Computed values

Experiment gives unstrained Mg2SiO4 (forsterite, Pnma) a band gap of 7.8 eV. At the PBEsol+D3(BJ) level, spinel Mg2SiO4 (uniaxial [111] strain of -3%) shows a calculated direct band gap of 4.945 eV.